With r²SCAN+U, we obtain for nickel technetium oxide (NiTcO<sub>3</sub>) in R32, No. 155 a crystallographic density D<sub>x</sub> of 6.49 g/cm³ and a signed distance to the hull of all other phases (positive above) of 30 meV/atom. Calculations on Pd<sub>2</sub>CdIn intermetallic in Fm-3m, No. 225 with r²SCAN yield a crystallographic density D<sub>x</sub> of 10.65 g/cm³, a cohesion energy of 3.45 eV per atom and a DOS at E<sub>F</sub> of 0.339 per eV per atom. With GGA-PBE, we obtain for Cl<sub>2</sub>S<sub>2</sub>Zr in C2/m, No. 12 a crystallographic density D<sub>x</sub> of 2.65 g/cm³ and a cohesion energy of 4.46 eV per atom. Calculations on NO<sub>5</sub>RbRu<sub>3</sub> in P2<sub>1</sub>/m, No. 11 with r²SCAN+rVV10 yield a crystallographic density D<sub>x</sub> of 5.40 g/cm³, a signed distance to the hull of all other phases (positive above) of 77 meV/atom and a cohesion energy of 5.03 eV per atom. With r²SCAN, we obtain for GdCuAl<sub>3</sub> intermetallic in I4mm, No. 107 a crystallographic density D<sub>x</sub> of 5.49 g/cm³, a signed distance to the hull of all other phases (positive above) of -10 meV/atom, a cohesion energy of 4.21 eV per atom and a DOS at E<sub>F</sub> of 0.24 per eV per atom. Calculations on potassium strontium phosphide (KSrP) in F-43m, No. 216 with r²SCAN yield a crystallographic density D<sub>x</sub> of 2.58 g/cm³ and a cohesion energy of 2.85 eV per atom. With HSEsol, we obtain for AgTmTe2 in #164 a crystallographic density D<sub>x</sub> of 8.12 g/cm³. As measured, AgTmTe2 (trigonal, CuScS2 type, P3m1) has a density of 7.93 g/cm³ (X-ray). With r²SCAN+rVV10, we obtain for OsSbSe in P2<sub>1</sub>/c, No. 14 a crystallographic density D<sub>x</sub> of 10.84 g/cm³, a signed distance to the hull of all other phases (positive above) of -71 meV/atom and a cohesion energy of 4.94 eV per atom. Experimentally, OsSbSe (P21/c) has a density of 10.89 g/cm³ (arsenopyrite type, 298 K, X-ray density). With r²SCAN, we obtain for CsPtSn intermetallic in P-43m, No. 215 a crystallographic density D<sub>x</sub> of 6.28 g/cm³, a signed distance to the hull of all other phases (positive above) of 345 meV/atom and a cohesion energy of 3.36 eV per atom. With PBE+U, we obtain for lithium iron chromium oxide (Li<sub>4</sub>FeCr<sub>3</sub>O<sub>8</sub>) in P-4m2, No. 115 a crystallographic density D<sub>x</sub> of 4.26 g/cm³. With GGA-PBE, we obtain for half-Heusler AuScSn in F-43m, No. 216 a crystallographic density D<sub>x</sub> of 8.67 g/cm³ and a cohesion energy of 4.22 eV per atom. With r²SCAN, we obtain for Na<sub>3</sub>TlBi<sub>2</sub> intermetallic in I4<sub>1</sub>/amd, No. 141 a crystallographic density D<sub>x</sub> of 6.79 g/cm³, a signed distance to the hull of all other phases (positive above) of 27 meV/atom, a cohesion energy of 2.00 eV per atom and a DOS at E<sub>F</sub> of 0.20 per eV per atom. With r²SCAN, we obtain for Cs<sub>3</sub>LiPb<sub>4</sub> intermetallic in R3m, No. 160 a crystallographic density D<sub>x</sub> of 4.79 g/cm³, a signed distance to the hull of all other phases (positive above) of 115 meV/atom and a cohesion energy of 2.15 eV per atom. Calculations on potassium manganese gallium arsenide (KMnGa<sub>2</sub>As) in P4/nmm, No. 129 with r²SCAN yield a crystallographic density D<sub>x</sub> of 4.64 g/cm³, a signed distance to the hull of all other phases (positive above) of 83 meV/atom, a cohesion energy of 2.88 eV per atom and a DOS at E<sub>F</sub> of 0.15 per eV per atom. Calculations on LiAgF4 in P21/c with r²SCAN yield a crystallographic density D<sub>x</sub> of 4.27 g/cm³, a signed distance to the hull of all other phases (positive above) of 8 meV/atom and a cohesion energy of 3.21 eV per atom. Calculations on thallium manganese fluoride (Tl<sub>7</sub>Mn<sub>2</sub>F<sub>11</sub>) in Amm2, No. 38 with r²SCAN+U yield a crystallographic density D<sub>x</sub> of 7.67 g/cm³. With r²SCAN, we obtain for neodymium copper sulfide (NdCuS<sub>2</sub>) in P2<sub>1</sub>/c, No. 14 a crystallographic density D<sub>x</sub> of 5.66 g/cm³ and a signed distance to the hull of all other phases (positive above) of -35 meV/atom. Calculations on rubidium zinc gallium arsenide (Rb<sub>2</sub>Zn<sub>3</sub>Ga<sub>3</sub>As<sub>6</sub>) in R32, No. 155 with r²SCAN+rVV10 yield a crystallographic density D<sub>x</sub> of 4.99 g/cm³, a signed distance to the hull of all other phases (positive above) of 27 meV/atom, a cohesion energy of 2.88 eV per atom and a DOS at E<sub>F</sub> of 0.26 per eV per atom. With r²SCAN+rVV10, we obtain for H<sub>4</sub>MgO<sub>6</sub>Te in P1, No. 1 a crystallographic density D<sub>x</sub> of 4.20 g/cm³, a signed distance to the hull of all other phases (positive above) of 20 meV/atom and a cohesion energy of 4.00 eV per atom. With r²SCAN+rVV10, we obtain for cesium mercury tin sulfide (Cs<sub>2</sub>HgSnS<sub>4</sub>) in I-42m, No. 121 a crystallographic density D<sub>x</sub> of 4.96 g/cm³ and a cohesion energy of 3.17 eV per atom. With LAK, we obtain for silicon in P6<sub>1</sub>22, No. 178 a crystallographic density D<sub>x</sub> of 2.12 g/cm³ and a signed distance to the hull of all other phases (positive above) of 74 meV/atom. When Si (Fd-3m) is measured, the density is 2.3 g/cm³ (bulk). Calculations on lithium strontium gold antimonide (Li<sub>2</sub>SrAuSb) in I4mm, No. 107 with r²SCAN yield a crystallographic density D<sub>x</sub> of 5.79 g/cm³, a signed distance to the hull of all other phases (positive above) of 147 meV/atom, a cohesion energy of 2.93 eV per atom and a DOS at E<sub>F</sub> of 0.34 per eV per atom. Calculations on lithium octasulfide in C2, No. 5 with r²SCAN yield a crystallographic density D<sub>x</sub> of 1.74 g/cm³, a signed distance to the hull of all other phases (positive above) of 69 meV/atom and a cohesion energy of 3.06 eV per atom. Calculations on lanthanum ruthenium phosphide (LaRu<sub>2</sub>P<sub>2</sub>) in I4/mmm, No. 139 (spin polarization neglected) with r²SCAN yield a crystallographic density D<sub>x</sub> of 7.53 g/cm³, a cohesion energy of 5.81 eV per atom and a DOS at E<sub>F</sub> of 0.54 per eV per atom.